{"formula": "rhombohedral TiGe2N4", "sg": "R-3", "xc": "r2SCAN+rVV10", "E_f [eV/atom]": -0.64}
{"formula": "tetragonal BiFe2O", "sg": "I4_1/amd", "xc": "r²SCAN", "E_f [eV/atom]": -0.31}